Calculated properties

1. GdTiSbO6 [P312]: r2SCAN+U formation energy -2.87 eV atom⁻¹
2. barium lanthanum nickel oxide (BaLa2Ni2O7) [I4/mmm]: PBEsol formation energy -2.33 eV atom⁻¹